Simulation summary

| crystal | symmetry | theory | result |
|---|---|---|---|
| monoclinic Ni$_{8}$GaB$_{2}$ | #12 | r2SCAN meta-GGA | interband ε$_{2}$ at 0.5 eV 117; interband ε$_{2}$ at 0.75 eV 68; interband ε$_{2}$ at 1 eV 45; interband ε$_{2}$ at 1.25 eV 33; interband ε$_{2}$ at 1.5 eV 26; interband ε$_{2}$ at 2 eV 17 |
| Sr4MgTi3O12 | Im-3m | r2SCAN meta-GGA | interband ε$_{2}$ at 3 eV 0.11; interband ε$_{2}$ at 5 eV 4.8 |
| MgPd5As2 | C2/m | r2SCAN meta-GGA | interband ε$_{2}$ at 3 eV 10; interband ε$_{2}$ at 5 eV 6.9 |
| hexagonal La$_{2}$RhAs$_{2}$ | #194 | r2SCAN+rVV10 | interband ε$_{2}$ at 0.5 eV 10; interband ε$_{2}$ at 0.75 eV 21; interband ε$_{2}$ at 1 eV 21; interband ε$_{2}$ at 1.25 eV 15; interband ε$_{2}$ at 1.5 eV 16; interband ε$_{2}$ at 2 eV 10 |
| epsilon-niobium(III) nitride | #194 | r2SCAN meta-GGA | interband ε$_{2}$ at 0.5 eV 126; interband ε$_{2}$ at 0.75 eV 93; interband ε$_{2}$ at 1 eV 60; interband ε$_{2}$ at 1.25 eV 59; interband ε$_{2}$ at 1.5 eV 41; interband ε$_{2}$ at 2 eV 19 |
| Ni6Zn2Al | P-62m | r2SCAN meta-GGA | interband ε$_{2}$ at 0.5 eV 84; interband ε$_{2}$ at 0.75 eV 70; interband ε$_{2}$ at 1 eV 41; interband ε$_{2}$ at 1.25 eV 28; interband ε$_{2}$ at 1.5 eV 21; interband ε$_{2}$ at 2 eV 15 |
| orthorhombic CaLaPd$_{2}$Ge$_{4}$ | #38 | r2SCAN meta-GGA | interband ε$_{2}$ at 0.5 eV 54; interband ε$_{2}$ at 0.75 eV 37; interband ε$_{2}$ at 1 eV 23; interband ε$_{2}$ at 1.25 eV 16; interband ε$_{2}$ at 1.5 eV 13; interband ε$_{2}$ at 2 eV 13 |
| tetragonal La$_{5}$GeTe$_{4}$ | #87 | r2SCAN+rVV10 | interband ε$_{2}$ at 0.5 eV 7.4; interband ε$_{2}$ at 0.75 eV 2.3; interband ε$_{2}$ at 1 eV 1.5; interband ε$_{2}$ at 1.25 eV 1.3; interband ε$_{2}$ at 1.5 eV 3.8; interband ε$_{2}$ at 2 eV 5.6 |
| orthorhombic elemental manganese (Mn) | #63 | r2SCAN meta-GGA | interband ε$_{2}$ at 3 eV 10; interband ε$_{2}$ at 5 eV 10 |
| Sc4Pd7Ga6 | Im-3m | r2SCAN meta-GGA | interband ε$_{2}$ at 0.5 eV 60; interband ε$_{2}$ at 0.75 eV 58; interband ε$_{2}$ at 1 eV 60; interband ε$_{2}$ at 1.25 eV 43; interband ε$_{2}$ at 1.5 eV 23; interband ε$_{2}$ at 2 eV 12 |
| hexagonal Ti$_{3}$Ni$_{2}$Au$_{3}$ | #189 | r2SCAN meta-GGA | interband ε$_{2}$ at 3 eV 18; interband ε$_{2}$ at 5 eV 6.1 |
| monoclinic KTa$_{2}$Te$_{4}$ | #12 | r2SCAN+rVV10 | interband ε$_{2}$ at 0.5 eV 7.4; interband ε$_{2}$ at 0.75 eV 19; interband ε$_{2}$ at 1 eV 10; interband ε$_{2}$ at 1.25 eV 5.8; interband ε$_{2}$ at 1.5 eV 5.4; interband ε$_{2}$ at 2 eV 6.5 |